DFT results

compound, space group, system, theory, calculated bandgap [eV]
stannite Ag2ZnSnS4, -, -, HSEsol, 1.2
ZrPtGeSi, Pmn21, -, DFT-HSE06, 0.0
Mg1 N4 W1 Zn2, I-42m, -, TASK, 3.0
Al1 Cs1 S2, C2/c, +0.8% uniaxial deformation along [010], DFT-HSE06, 4.4
As1 Cd1 Sb1 Sn1, R3m, -, DFT-HSE06, 0.0
ordered Ta0.5Nb0.5CoSi0.25Ge0.75, I-42m, -, DFT-PBEsol, 1.1
ordered Sn0.5Si0.125Ge0.375, Cm, -, r²SCAN+rVV10, 0.0
At3 Ca1 Na1, P6_3/mmc, under an applied pressure of 1 GPa, DFT-PBEsol, 1.4
As1 Bi3 Ge2 Hg2, C2, -, DFT-HSE06, 0.0
ordered FeSn0.5Ge0.5, Immm, -, TM, 0.0
K1 N3, R-3m, -, PBEsol+D3(BJ), 4.4
In5N2PSb2, Cm, -, rev-vdW-DF2, 0.0